Computed values

Calculations on Y2Pt4AgGa3 (P-4m2, no. 115) with r2SCAN yield a reflectance (λ = 450 nm) of 40 %, a reflectance (λ = 550 nm) of 52 %, a reflectance (λ = 633 nm) of 59 % and a reflectance (λ = 650 nm) of 59 %.

With r2SCAN, we obtain for trinickel boride (Ni3B) (Cmcm, no. 63) a reflectance (λ = 450 nm) of 43 %, a reflectance (λ = 550 nm) of 57 %, a reflectance (λ = 633 nm) of 63 % and a reflectance (λ = 650 nm) of 64 %.